DFT results

Q: What does LDA give for a (11-20)-oriented WC-type NbN surface (7.3 Å thick film)?
A: The work function Φ is 4.33 eV.
In experiments on NbN (phase not stated), the work function is 3.92 eV.

Q: What does PBE give for a (110)-oriented surface of TiNi2AuZn2 intermetallic (space group P4mm) (6.3 Å thick film)?
A: The work function Φ is 4.52 eV.

Task: estimate the PBE result for a (0001)-oriented Sn surface (space group P63/mmc) (slab thickness 15.4 Å, H-passivated) (remark: doubtful).
Answer: work function Φ 4.56 eV

Task: estimate the r2SCAN result for a (11-20)-oriented 6R-CaSi2 surface (3.8 Å thick film).
Answer: work function Φ 3.65 eV

Q: What does PBE give for a (100)-oriented surface of Ti2Mo5 intermetallic (space group C2/m) (9.8 Å thick film)?
A: The work function Φ is 3.77 eV.

Q: What does PW91 give for a neutral S-on-Ta antisite in a sheet of ZrTaS4 (36-atom cell)?
A: The work function Φ is 5.30 eV.

Q: What does r²SCAN0 give for a (001)-oriented surface of cobalt phosphide CoP2 (space group P21/c) (10.2 Å thick film)?
A: The work function Φ is 5.24 eV.

Q: What does vdW-DF2 give for a (110)-oriented MnP-type NiSi surface (8.4 Å thick film)?
A: The work function Φ is 4.62 eV.
Measurements on NiSi (Pnma) find a work function of 4.84 eV (approximate value).

Q: What does LDA give for a (10-10)-oriented surface of titanium cobalt silicide TiCoSi (space group P-62m) (20.9 Å thick film)?
A: The work function Φ is 4.01 eV.

Task: estimate the PBEsol result for a (10-10)-oriented surface of tantalum vanadium silicide Ta2V3Si (space group P63/mmc) (12.7 Å thick film).
Answer: work function Φ 4.39 eV

Q: What does r²SCAN+rVV10 give for a (001)-oriented pyrite-type AuSb2 surface (10.0 Å thick film)?
A: The work function Φ is 4.40 eV.

Q: What does PBE give for a (100)-oriented surface of CoGa3 intermetallic (space group P42/mnm) (9.4 Å thick film)?
A: The work function Φ is 4.38 eV.

Q: What does PBEsol give for a (110)-oriented surface of Co2PtNiAl4 intermetallic (space group P4/mmm) (6.0 Å thick film)?
A: The work function Φ is 4.94 eV.

Q: What does PBE+D3(BJ) give for the point defect In_{Sn} in a sheet of tin zinc sulfide SnZnS2 (25% In doping) (remark: doubtful)?
A: The work function Φ is 5.42 eV.

Task: estimate the PBEsol result for a (001)-oriented B1 ScSe surface (8.1 Å thick film).
Answer: work function Φ 3.04 eV

Q: What does PBEsol give for the (101) surface of L10 NiFe (space group P4/mmm) (10.1 Å film)?
A: The work function Φ is 5.04 eV.

Task: estimate the MS2 result for a (0001)-oriented hcp Ag surface (space group P63/mmc) (7.1 Å thick film) (remark: doubtful: the k-mesh, or the interpolation on it, may be too coarse).
Answer: work function Φ 4.54 eV
Measurements on Ag (fcc, Fm-3m) find a work function of 4.26 eV.

Q: What does PBEsol give for a (110) film of ScN (about 10 Å thick, with Ta for the outermost Sc)?
A: The work function Φ is 4.11 eV.

Task: estimate the PBEsol result for a (11-20)-oriented surface of titanium tantalum carbide TiTaC2 (space group R-3m) (4.6 Å thick film).
Answer: work function Φ 4.05 eV

Task: estimate the PBE result for a (010)-oriented surface of vanadium tungsten silicide VWSi4 (space group Cmmm) (15.6 Å thick film).
Answer: work function Φ 4.39 eV

Q: What does PBEsol give for a (11-20)-oriented Ge3C surface (space group P-6m2) (9.0 Å thick film) (remark: doubtful)?
A: The work function Φ is 4.41 eV.

Task: estimate the LDA result for the (101) surface of Zr2Al (space group I4/mcm) (4.2 Å film).
Answer: work function Φ 4.12 eV

Task: estimate the r2SCAN result for a (010)-oriented PdPtGeSi surface (space group Pmc21) (12.3 Å thick film).
Answer: work function Φ 4.73 eV

Task: estimate the r²SCAN+D3(BJ) result for a sheet of tantalum tungsten molybdenum sulfide TaWMoS6 (space group Cm) (1 ML).
Answer: work function Φ 5.90 eV